DFT-r2SCAN predicts that Ir1 Li1 O3 in R3c (substrate: sapphire(0001)) has an ε_misfit (best simple match on α-Al₂O₃(0001)) of 5.2 %, a misfit strain for the best symmetry-preserving match to sapphire(0001) of 5.2 % and an epitaxial strain on sapphire(0001) (best simple lattice match that preserves symmetry) of 5.2 %.